Q: What does r²SCAN+D3(BJ) give for HfS3 in No. 11 (uniaxially strained by +0.5% along [010])?
A: The elastic strain energy is 0.228 meV/atom and the applied uniaxial stress (σ > 0 for tension) is 0.802 GPa.

Q: What does DFT (PBEsol) give for La9Ni2Sn3 in No. 164?
A: The cell volume per atom is 29.3 Å^3/atom.

Task: estimate the TM result for rutile MgF2 in No. 136 ((110) biaxial strain, ε = +3%).
Answer: elastic strain energy 13.17 meV/atom and mean biaxial stress (tension positive) 7.021 GPa

Task: estimate the PET-OMAD-S (machine-learned potential) result for CaCu2O3 in No. 59.
Answer: cell volume per atom 12.1 Å^3/atom

Q: What does DFT (r2SCAN) give for VCr2Mn3 in P4/mmm (+3.38% shear strain between [001] and [110])?
A: The density of states within about 0.2 eV of the Fermi energy is 1.218 states/eV per atom, the elastic strain energy is 4.723 meV/atom and the stress in shear is 3.919 GPa.

Q: What does r²SCANh give for Ge2SnO4 in C2/m?
A: The calculated band gap Eg is 2.56 eV.

Task: estimate the DFT-LDA result for RbMnCl3 in No. 127 (120° spin-spiral state).
Answer: magnetic moment 0.00 μB per atom

Q: What does DFT (r2SCAN) give for ordered HgSe0.8Te0.2 in No. 156 (uniaxially strained by -0.5% along [0001])?
A: The elastic strain energy is 0.148 meV/atom and the applied uniaxial stress (σ > 0 for tension) is -0.297 GPa.

Task: estimate the HSE06+D3 result for S in No. 154 (uniaxially strained by +1.5% along [0001]).
Answer: unit cell dimension a 8.009 angstrom, c-axis length 4.391 angstrom, ρ 1.964 g/cm^3, mean NN distance 2.048 angstrom, shortest S nearest-neighbour distance 2.047 angstrom and distance from S to its farthest first-shell neighbor 2.051 angstrom
In experiments on unstrained S (S8 molecular solid, Fddd), the density is 2.07 g/cm³ (298 K).

Q: What does GFN1-xTB (tight binding) give for In2Ga2P3Sb in Cm (-1.5% biaxial strain in the (010) plane)?
A: The elastic strain energy is 4.023 meV/atom and the mean biaxial stress (tension positive) is -1.674 GPa.

Task: estimate the WC result for VAu3 in No. 221 (parallel spins).
Answer: magnetic moment 0.84 μB per atom

Q: What does DFT-LDA give for CeNiAlGa3 in No. 63 (lattice fixed to that of CeNiAlSi3)?
A: The density of states within about 0.4 eV of the Fermi energy is 1.266 states/eV per atom.

Q: What does DFT (r2SCAN) give for Lu6Se5 in C2/m (-1.6% biaxial strain in the (001) plane)?
A: The density of states within about 0.4 eV of the Fermi energy is 0.514 states/eV per atom, the elastic strain energy is 4.511 meV/atom and the mean biaxial stress (tension positive) is -1.831 GPa.

Q: What does r²SCAN+D3(BJ) give for ordered VZrS2.5Se1.5 in No. 6?
A: The magnetic moment is 0.17 μB per atom.

Q: What does DFT (r2SCAN) give for Sc2InO in R-3m (at 4.5 GPa)?
A: The density of states within about 0.2 eV of the Fermi energy is 0.285 states/eV per atom and the average vF is 5.150 10⁵ m/s.

Task: estimate the rev-vdW-DF2 result for AuCl3 in P21/c.
Answer: direction-averaged hole mass mh (harmonic mean) 1.832 m₀

Q: What does OFR2 give for Nb2WCo4Ag in No. 47 (uniaxially strained by -1.5% along [100])?
A: The calculated band gap Eg is 0.00 eV.

Task: estimate the DFT (PBEsol) result for CsGeO6Cl in P312 (+0.8% uniaxial strain along [11-20]) (remark: doubtful).
Answer: direction-averaged hole mass mh (harmonic mean) 5.366 m₀

Q: What does DFT (PBEsol) give for MnB4 in Pnnm (+1.5% uniaxial strain along [001], other dimensions held)?
A: The magnetic moment is 0.11 μB per atom.

Q: What does TASK give for Na3GaI4 in No. 139 (uniaxially strained by +1.5% along [110])?
A: The calculated Eg (direct) is 3.174 eV.

Q: What does DFT (PBEsol) give for Cu6AlGe in No. 123?
A: The lowest zone-center optical phonon frequency (negative if imaginary) is 115.5 cm-1.

Q: What does SevenNet-l3i5 (machine-learned potential) give for LaLuCu2O4 in No. 164?
A: The c44 is 11.17 GPa, the Poisson's ratio νH in the Hill approximation is 0.385, the longitudinal wave speed cL in a polycrystal is 4.717 km s⁻¹, the polycrystalline shear wave velocity is 2.040 km s⁻¹ and the Debye temperature ΘD from the average sound velocity is 269.4 K.

Task: estimate the HSE12 result for Cu2CdSiO2Te2 in C2.
Answer: calculated band gap Eg 1.83 eV

Task: estimate the MS-PBEl result for ordered Cd0.75Zn0.25Se in No. 215.
Answer: average electron effective mass 0.09 m₀